DFT results

| Compound | Symmetry | Theory | Colour CIELAB (L*) | Colour CIELAB (a*) | Colour CIELAB (b*) | Colour CIELAB (C*) |
|---|---|---|---|---|---|---|
| monoclinic CaIn2Sn6 | C2/m, monoclinic | r2SCAN meta-GGA | 92 | 0.00 | 1 | 1 |
| tetragonal LaRuCuGa2 | P4/nmm, tetragonal | r2SCAN meta-GGA | 80 | 2 | 8 | 8 |
| hexagonal CaPtIn | P-62m, hexagonal | r2SCAN meta-GGA | 81 | -2 | 14 | 15 |
| orthorhombic Ca6Pt5Au | Immm, orthorhombic | r2SCAN meta-GGA | 87 | 0.00 | 9 | 9 |
| LaCuAg | C2/m | r2SCAN meta-GGA | 78 | 2 | 9 | 9 |
| NpAl3 | Pm-3m | r2SCAN meta-GGA | 79 | -2 | 0.00 | 2 |
| orthorhombic La3CO2 | Fddd, orthorhombic | r2SCAN meta-GGA | 52 | -1 | 10 | 10 |
| orthorhombic Y5Ga2Sn2 | Cmce, orthorhombic | r2SCAN meta-GGA | 71 | 5 | 7 | 8 |
| trigonal Hf3ZrSb2P2 | P3m1, trigonal | r2SCAN meta-GGA | 72 | 0.00 | 1 | 1 |
| trigonal ScPd2Ga2Sn | P-3m1, trigonal | r2SCAN meta-GGA | 82 | -1 | 9 | 9 |
| Ti6ZnTe2 | P-62m | r2SCAN meta-GGA | 77 | 4 | -1 | 4 |
| tetragonal PdCu2Zn | I-4m2, tetragonal | r2SCAN meta-GGA | 84 | 2 | 6 | 7 |